DFT (r2SCAN) predicts that BiGa2S4 (P4/nnc) has a vibrational free energy F_vib at T = 50 K of 37 meV/atom, a vibrational free energy F_vib at T = 100 K of 33 meV/atom, a vibrational free energy F_vib at T = 200 K of 15 meV/atom, a vibrational free energy F_vib at T = 298 K of -13 meV/atom, a vibrational free energy F_vib at T = 600 K of -142 meV/atom and a vibrational free energy F_vib at T = 1000 K of -370 meV/atom.